Q: What does HSE06 give for the (100) face of BeHgS₂ (space group Pna2₁) (6.4 Å thin film)?
A: The electron affinity is 3.71 eV.

Task: estimate the LDA result for an isolated sheet of BiSbSe₂Te (space group R3m) (2-layer slab).
Answer: electron affinity 5.07 eV

Task: estimate the HISS result for the (001) surface of BaTiS4 (space group C2/c) (8.3 Å film).
Answer: electron affinity 3.33 eV

Q: What does r2SCAN-L give for the (100) face of ordered GaP₀.₄Sb₀.₆ (space group Imm2) (4.1 Å thin film)?
A: The electron affinity is 3.72 eV.

Task: estimate the PBEsol result for the (010) surface of InGaTe3 (space group P21/c) (8.1 Å film).
Answer: electron affinity 4.25 eV

Task: estimate the PBEsol result for the (110) face of KVCl₆ (space group F-43m) (17.0 Å thin film).
Answer: electron affinity 6.42 eV

Q: What does HSE06 give for the (100) face of Tl₂CdGeS₄ (space group I-42m) (3.8 Å thin film)?
A: The electron affinity is 4.58 eV.

Task: estimate the PBEsol result for the (11-20) surface of Sc2CSe (space group R3m) (5.6 Å film).
Answer: electron affinity 2.84 eV

Task: estimate the r2SCAN+SOC result for the (001) surface of AuInTe2 (space group I-42m) (13.8 Å film).
Answer: electron affinity 4.17 eV

Q: What does HSE06 give for the (100) surface of In4AlP3Sb2 (space group I-4m2) (8.6 Å film)?
A: The electron affinity is 3.71 eV.

Task: estimate the LDA result for the (010) face of InGaS₂Se (space group Cm) (5.7 Å thin film).
Answer: electron affinity 4.33 eV

Task: estimate the SG4 result for the (100) face of CaZrV₂O₈ (space group I-4m2) (7.0 Å thin film).
Answer: electron affinity 4.45 eV

Q: What does r2SCAN give for the (100) surface of Mg2Zn3Se5 (space group I-4m2) (8.1 Å film)?
A: The electron affinity is 3.50 eV.

Q: What does PBEsol give for the (010) surface of Cs2AgVS4 (space group Fddd) (17.4 Å film)?
A: The electron affinity is 3.66 eV.

Q: What does LDA give for the (100) face of LaBS₃ (space group P2₁/m) (5.0 Å thin film)?
A: The electron affinity is 4.12 eV.

Task: estimate the PBEsol result for the (100) surface of ZrTiO4 (space group P-421m) (9.4 Å film).
Answer: electron affinity 4.48 eV